First-principles data

| Compound | Case | Functional | Remark | Result |
|---|---|---|---|---|
| wet-etch step in which aqueous NH2O⁻ cleaves the Ge-H bond of the Ge cluster model GeH(GeH3)2-H | 3 further explicit waters, etchant at 1 mol/L, direct path with no adduct | PBE0-D3(BJ)/SMD//B3LYP-D4 | this method missed its lab check | Gibbs free energy of the reactant complex relative to the separated reactants at 25 °C 20.1 kJ mol⁻¹; free energy barrier measured from the isolated reactants at 25 °C for forming Ge–O and breaking Ge–H with 2 H transfers 126.8 kJ mol⁻¹; Gibbs free energy of the product complex relative to the separated reactants at 25 °C 38.6 kJ mol⁻¹ |
| aqueous cleavage of the Si-Si bond of SiH-Si under the dimer of a nine-atom cage cut from Si(100) and capped with H (a cluster model of silicon) by water | 3 further explicit waters, in pure water, direct path with no adduct | LC-ωPBE-D3(BJ)/SMD//B3LYP-D4 | this method missed its lab check | Gibbs free energy of the reactant complex relative to the separated reactants at 25 °C 21.9 kJ mol⁻¹; Gibbs energy of the first transition state relative to the separated reactants (Si-O forms, Si-Si breaks and 2 H transfers, 25 °C) 140.7 kJ/mol; Gibbs energy with respect to the infinitely separated reactants of the intermediate with the bond cleaved and a new group attached to the centre at 25 °C 121.5 kJ mol⁻¹; G(TS2, 2 H transfers) − G(separated reactants) at 25 °C 116.7 kJ mol⁻¹; Gibbs free energy of the product complex relative to the separated reactants at 25 °C -24.5 kJ mol⁻¹ |